Calculated properties

Compound & Space group & Case & Method & Remark & Result \\
\hline
ordered Na$_{0.5}$Li$_{0.5}$O & Cmmm, No. 65 & - & SCAN+rVV10 & doubtful: it includes the strain energy of another functional's geometry & ΔE$_{mix}$ vs. P42/mnm LiO and P42/mnm NaO 19.94 meV atom⁻¹ \\
Pd6Au5In & Immm & - & PET-OMat-S (machine-learned potential) & - & average volume per atom 17 Å3/atom \\
(11$\bar{2}$0) NiCu$_5$ surface & P$\bar{3}$m1, No. 164 & film thickness 7.5 Å & HSE12s & - & theoretical energy gap 0.0 eV \\
Zr$_2$TiMoZn$_2$ & Cmmm, No. 65 & - & PBEsol & - & average volume per atom 17 Å3/atom \\
(001) HfCoSi$_2$ surface & Cmcm, No. 63 & film thickness 7.8 Å & LDA & - & density of states within about 0.2 eV of the Fermi energy 0.539 states/eV per atom \\
FeTaNbO$_6$ & Cm, No. 8 & - & MACE-MPA-0 (machine-learned potential) & - & modulus of rigidity (Hill average) 45.04 GPa; polycrystalline Young's modulus (Hill) 118.2 GPa; highest Gamma-point phonon wavenumber of the calculated cell 843.8 cm-1; ΔE$_{mix}$ vs. C2/m FeNb$_2$O$_6$ and C2/m FeTa$_2$O$_6$ -2.087 meV atom⁻¹; ν$_{VRH}$ 0.312; polycrystalline longitudinal sound velocity 5.229 km/s \\
CaGaBSnO$_6$ & R3, No. 146 & - & r2SCAN & - & highest Gamma-point phonon wavenumber of the calculated cell 1123 cm-1 \\
(100) WPd$_2$ surface & Immm, No. 71 & film thickness 6.9 Å & LDA & - & density of states within about 0.2 eV of the Fermi energy 0.981 states/eV per atom \\
Ag$_5$Al$_3$ & R3m, No. 160 & Ga$_{Al}$ (site 1 of 3), on 1 of 12 sublattice sites & OFR2 & - & density of states within about 0.4 eV of the Fermi energy 0.279 states/eV per atom \\
(101) Ba$_9$In$_4$ surface & I4/m, No. 87 & film thickness 16.2 Å & HSE06 & - & density of states within about 0.2 eV of the Fermi energy 0.885 states/eV per atom \\
NaTi5Se8 & C2/m & - & r2SCAN-L & - & density of states within about 0.4 eV of the Fermi energy 0.726 states/eV per atom \\
ordered Ba$_{0.5}$Ca$_{0.5}$TaO$_3$ & P4/mmm, No. 123 & F$_{i}^{×}$, 30-site supercell, all Δμ = 0 relative to the elemental phases & PBEsol & - & formation energy -2.0 eV \\